Calculated properties

When Ru2NiLa6 (C2/m) is calculated with DFT (r2SCAN), the per-atom electron population of the occupied Ru(4d) states is 7.4 and the Ru 4d-band center vs. E_F (occupied states) is -2.10 eV.
When PdTi3N (Imma) is calculated with DFT (r2SCAN), the per-atom electron population of the occupied Ti(3d) states is 2.7, the Ti 3d-band center vs. E_F (occupied states) is -2.20 eV, the per-atom electron population of the occupied Pd(4d) states is 9.1, the Pd 4d-band center vs. E_F (occupied states) is -3.88 eV, the per-atom electron population of the occupied N(2p) states is 4.2 and the N 2p-band center vs. E_F (occupied states) is -5.51 eV.
When Sc2IrPtIn4 (Amm2) is calculated with DFT (r2SCAN), the per-atom electron population of the occupied Sc(3d) states is 1.7, the Sc 3d-band center vs. E_F (occupied states) is -2.19 eV, the per-atom electron population of the occupied Ir(5d) states is 8.2, the Ir 5d-band center vs. E_F (occupied states) is -2.63 eV, the per-atom electron population of the occupied Pt(5d) states is 9.0 and the Pt 5d-band center vs. E_F (occupied states) is -3.73 eV.
When CrRbCs2O4 (C2) is calculated with r2SCAN+U, the per-atom electron population of the occupied O(2p) states is 5.0 and the normalized first moment of the occupied O 2p projected density of states about the VBM is -3.86 eV.
When AlGaCuHf (Pmmm) is calculated with DFT (r2SCAN), the per-atom electron population of the occupied Ga(4p) states is 2.4, the Ga 4p-band center vs. E_F (occupied states) is -3.44 eV, the per-atom electron population of the occupied Al(3p) states is 2.2 and the Al 3p-band center vs. E_F (occupied states) is -3.65 eV.
We ran r2SCAN+U on Fe2Ba2O5 (P4/mmm) and found that its per-atom electron population of the occupied Ba(5p) states is 5.9, its normalized first moment of the occupied Ba 5p projected density of states about the VBM is -10.83 eV, its per-atom electron population of the occupied Fe(3d) states is 5.8, its normalized first moment of the occupied Fe 3d projected density of states about the VBM is -5.49 eV, its per-atom electron population of the occupied O(2p) states is 5.3 and its normalized first moment of the occupied O 2p projected density of states about the VBM is -2.22 eV.
We ran r2SCAN+rVV10 on EuFr2H4 (I4/mmm) and found that its per-atom electron population of the occupied Eu(5d) states is 1.3, its normalized first moment of the occupied Eu 5d projected density of states about the VBM is -3.92 eV, its per-atom electron population of the occupied Eu(4f) states is 7.0, its normalized first moment of the occupied Eu 4f projected density of states about the VBM is -0.08 eV, its per-atom electron population of the occupied H(1s) states is 1.4 and its normalized first moment of the occupied H 1s projected density of states about the VBM is -3.46 eV.
We ran DFT (r2SCAN) on Rh6Th2B (Fm-3m) and found that its per-atom electron population of the occupied B(2p) states is 2.3 and its B 2p-band center vs. E_F (occupied states) is -4.53 eV.
We ran r2SCAN+rVV10 on C15H13ClN2O2S (P-1) and found that its per-atom electron population of the occupied N(2p) states is 3.5, its normalized first moment of the occupied N 2p projected density of states about the VBM is -6.38 eV, its per-atom electron population of the occupied S(3p) states is 4.4, its normalized first moment of the occupied S 3p projected density of states about the VBM is -1.57 eV, its per-atom electron population of the occupied Cl(3p) states is 5.0 and its normalized first moment of the occupied Cl 3p projected density of states about the VBM is -3.55 eV.
When Ir2Th3Ge4 (C2/m) is calculated with DFT (r2SCAN), the per-atom electron population of the occupied Th(6d) states is 2.7, the Th 6d-band center vs. E_F (occupied states) is -2.79 eV, the per-atom electron population of the occupied Th(5f) states is 0.5, the Th 5f-band center vs. E_F (occupied states) is -1.86 eV, the per-atom electron population of the occupied Ir(5d) states is 8.0 and the Ir 5d-band center vs. E_F (occupied states) is -2.95 eV.
We ran r2SCAN+U on K2CoCr4O14·2H2O (P-1) and found that its per-atom electron population of the occupied O(2p) states is 4.7, its normalized first moment of the occupied O 2p projected density of states about the VBM is -2.97 eV, its per-atom electron population of the occupied H(1s) states is 0.3 and its normalized first moment of the occupied H 1s projected density of states about the VBM is -7.32 eV.
We ran DFT (r2SCAN) on CdAuEu (Pnma) and found that its per-atom electron population of the occupied Cd(4d) states is 9.9 and its Cd 4d-band center vs. E_F (occupied states) is -9.14 eV.
We ran DFT (r2SCAN) on GaPdV2 (P4/mmm) and found that its per-atom electron population of the occupied Ga(4p) states is 2.5 and its Ga 4p-band center vs. E_F (occupied states) is -3.18 eV.
When Ag2NiLa5 (Pbam) is calculated with DFT (r2SCAN), the per-atom electron population of the occupied La(5d) states is 2.3, the La 5d-band center vs. E_F (occupied states) is -1.34 eV, the per-atom electron population of the occupied La(4f) states is 0.1, the La 4f-band center vs. E_F (occupied states) is -1.28 eV, the per-atom electron population of the occupied Ni(3d) states is 8.8 and the Ni 3d-band center vs. E_F (occupied states) is -2.48 eV.
We ran DFT (r2SCAN) on NbAgS3 (Cmcm) and found that its per-atom electron population of the occupied Ag(4d) states is 9.8, its Ag 4d-band center vs. E_F (occupied states) is -3.82 eV, its per-atom electron population of the occupied Nb(4d) states is 3.8, its per-atom electron population of the occupied S(3p) states is 4.5 and its S 3p-band center vs. E_F (occupied states) is -3.71 eV.
We ran DFT (r2SCAN) on Ca2Pd2Ga3 (C2/m) and found that its per-atom electron population of the occupied Pd(4d) states is 9.4, its Pd 4d-band center vs. E_F (occupied states) is -3.58 eV, its per-atom electron population of the occupied Ga(4s) states is 1.3, its Ga 4s-band center vs. E_F (occupied states) is -6.38 eV, its per-atom electron population of the occupied Ga(4p) states is 2.5 and its Ga 4p-band center vs. E_F (occupied states) is -2.78 eV.